First-principles data

La₃IrBiO [No. 11]
functional: r²SCAN+rVV10
iridium electric field gradient (Vzz): -11.7 ×10²¹ V/m²
Ir-site field-gradient asymmetry parameter: 0.74
magnitude of the Ir quadrupole coupling constant: 231 MHz
highest zero-field quadrupole resonance frequency of the Ir nuclei: 125 MHz

Ba₈Ni₂Au [No. 12]
functional: r2SCAN
gold electric field gradient (Vzz): 8.60 ×10²¹ V/m²
Au-site field-gradient asymmetry parameter: 0.70

TbIrGe [No. 62]
functional: r2SCAN
iridium electric field gradient (Vzz): 13.9 ×10²¹ V/m²
Ir-site field-gradient asymmetry parameter: 0.86
magnitude of the Ir quadrupole coupling constant: 275 MHz
highest zero-field quadrupole resonance frequency of the Ir nuclei: 153 MHz

Ti6IrN [P-1]
functional: r2SCAN
iridium electric field gradient (Vzz): 24.8 ×10²¹ V/m²
Ir-site field-gradient asymmetry parameter: 0.20
magnitude of the Ir quadrupole coupling constant: 489 MHz
highest zero-field quadrupole resonance frequency of the Ir nuclei: 246 MHz

Au₂AgGa [No. 123]
functional: r2SCAN
gold electric field gradient (Vzz): -9.59 ×10²¹ V/m²
Au-site field-gradient asymmetry parameter: 0.16
magnitude of the Au quadrupole coupling constant: 127 MHz
highest zero-field quadrupole resonance frequency of the Au nuclei: 63.7 MHz

Ca₂LaPt [No. 63]
functional: r2SCAN
lanthanum electric field gradient (Vzz): 3.98 ×10²¹ V/m²

AuZr₂O₂ [No. 139]
functional: r2SCAN
gold electric field gradient (Vzz): 43.3 ×10²¹ V/m²
Au-site field-gradient asymmetry parameter: 0.00
magnitude of the Au quadrupole coupling constant: 573 MHz
highest zero-field quadrupole resonance frequency of the Au nuclei: 286 MHz

AuGaGe [P63mc]
functional: r2SCAN
gold electric field gradient (Vzz): 39.9 ×10²¹ V/m²
Au-site field-gradient asymmetry parameter: 0.00
magnitude of the Au quadrupole coupling constant: 528 MHz
highest zero-field quadrupole resonance frequency of the Au nuclei: 264 MHz

Sc₂IrAgC [No. 123]
functional: r2SCAN
iridium electric field gradient (Vzz): -59.2 ×10²¹ V/m²
Ir-site field-gradient asymmetry parameter: 0.00

Sr₂Au₄Zn₅ [No. 69]
functional: r2SCAN
gold electric field gradient (Vzz): -13.4 ×10²¹ V/m²
Au-site field-gradient asymmetry parameter: 0.09

AgAuTe₂ [No. 71]
functional: r²SCAN+rVV10
gold electric field gradient (Vzz): 20.7 ×10²¹ V/m²
Au-site field-gradient asymmetry parameter: 0.31
magnitude of the Au quadrupole coupling constant: 274 MHz
highest zero-field quadrupole resonance frequency of the Au nuclei: 139 MHz

Ba₃MgRuIrO₉ [No. 164]
functional: r2SCAN
iridium electric field gradient (Vzz): -13.7 ×10²¹ V/m²
Ir-site field-gradient asymmetry parameter: 0.28

HfNiIr [P63/mmc]
functional: r2SCAN
iridium electric field gradient (Vzz): -23.5 ×10²¹ V/m²
Ir-site field-gradient asymmetry parameter: 0.00
magnitude of the Ir quadrupole coupling constant: 464 MHz
highest zero-field quadrupole resonance frequency of the Ir nuclei: 232 MHz

La₃IrC₄ [No. 12]
functional: r2SCAN
iridium electric field gradient (Vzz): -59.7 ×10²¹ V/m²
Ir-site field-gradient asymmetry parameter: 0.22
magnitude of the Ir quadrupole coupling constant: 1178 MHz
highest zero-field quadrupole resonance frequency of the Ir nuclei: 593 MHz

Rb₂HgBr₃Cl [No. 71]
functional: r²SCAN+rVV10
mercury electric field gradient (Vzz): -7.43 ×10²¹ V/m²
Hg-site field-gradient asymmetry parameter: 0.18

IrZn₅ [No. 65]
functional: r2SCAN
iridium electric field gradient (Vzz): -4.46 ×10²¹ V/m²
Ir-site field-gradient asymmetry parameter: 0.76
magnitude of the Ir quadrupole coupling constant: 87.9 MHz
highest zero-field quadrupole resonance frequency of the Ir nuclei: 48.0 MHz

LaAuBi₂ [No. 139]
functional: r²SCAN+rVV10
gold electric field gradient (Vzz): -3.70 ×10²¹ V/m²
Au-site field-gradient asymmetry parameter: 0.00

La₂Ir₂In [No. 71]
functional: r2SCAN
iridium electric field gradient (Vzz): 26.8 ×10²¹ V/m²
Ir-site field-gradient asymmetry parameter: 0.80

Th2CoAu [P21/m]
functional: r2SCAN
gold electric field gradient (Vzz): -13.3 ×10²¹ V/m²
Au-site field-gradient asymmetry parameter: 0.42

Li₂NbO₃ [No. 2]
functional: r2SCAN
niobium electric field gradient (Vzz): -2.75 ×10²¹ V/m²
Nb-site field-gradient asymmetry parameter: 0.65
magnitude of the Nb quadrupole coupling constant: 21.3 MHz
highest zero-field quadrupole resonance frequency of the Nb nuclei: 3.43 MHz

Ce₃Os [No. 62]
functional: r2SCAN
osmium electric field gradient (Vzz): 32.8 ×10²¹ V/m²
Os-site field-gradient asymmetry parameter: 0.10
magnitude of the Os quadrupole coupling constant: 682 MHz
highest zero-field quadrupole resonance frequency of the Os nuclei: 341 MHz

Au2AgGe [P4/mmm]
functional: r2SCAN
gold electric field gradient (Vzz): -17.1 ×10²¹ V/m²
Au-site field-gradient asymmetry parameter: 0.00
magnitude of the Au quadrupole coupling constant: 227 MHz
highest zero-field quadrupole resonance frequency of the Au nuclei: 113 MHz

Sr2PtZn [P21/m]
functional: r2SCAN
platinum electric field gradient (Vzz): 12.1 ×10²¹ V/m²
Pt-site field-gradient asymmetry parameter: 0.81

LaAuSi [No. 194]
functional: r2SCAN
gold electric field gradient (Vzz): 47.0 ×10²¹ V/m²
Au-site field-gradient asymmetry parameter: 0.00

Er3Pt2Ga9 [Immm]
functional: r2SCAN
platinum electric field gradient (Vzz): -1.38 ×10²¹ V/m²
Pt-site field-gradient asymmetry parameter: 0.39

Na₅OsO₆ [No. 12]
functional: r2SCAN
osmium electric field gradient (Vzz): 14.0 ×10²¹ V/m²
Os-site field-gradient asymmetry parameter: 0.11
magnitude of the Os quadrupole coupling constant: 291 MHz
highest zero-field quadrupole resonance frequency of the Os nuclei: 146 MHz

LaAg₃Au [No. 11]
functional: r2SCAN
gold electric field gradient (Vzz): -17.7 ×10²¹ V/m²
Au-site field-gradient asymmetry parameter: 0.02

HgInCl [No. 139]
functional: r²SCAN+rVV10
mercury electric field gradient (Vzz): 17.5 ×10²¹ V/m²
Hg-site field-gradient asymmetry parameter: 0.00
magnitude of the Hg quadrupole coupling constant: 164 MHz
highest zero-field quadrupole resonance frequency of the Hg nuclei: 81.9 MHz

Ba₆NiAu₂ [No. 58]
functional: r2SCAN
gold electric field gradient (Vzz): 3.82 ×10²¹ V/m²
Au-site field-gradient asymmetry parameter: 0.96

WFePt₄ [No. 123]
functional: r2SCAN
tungsten electric field gradient (Vzz): 2.10 ×10²¹ V/m²
W-site field-gradient asymmetry parameter: 0.00

WIr₂Zn₂ [No. 65]
functional: r2SCAN
iridium electric field gradient (Vzz): 12.9 ×10²¹ V/m²
Ir-site field-gradient asymmetry parameter: 0.30
magnitude of the Ir quadrupole coupling constant: 255 MHz
highest zero-field quadrupole resonance frequency of the Ir nuclei: 129 MHz

IrAu2Zn8 [Immm]
functional: r2SCAN
iridium electric field gradient (Vzz): -6.64 ×10²¹ V/m²
Ir-site field-gradient asymmetry parameter: 0.52
magnitude of the Ir quadrupole coupling constant: 131 MHz
highest zero-field quadrupole resonance frequency of the Ir nuclei: 68.5 MHz
gold electric field gradient (Vzz): 11.8 ×10²¹ V/m²
Au-site field-gradient asymmetry parameter: 0.40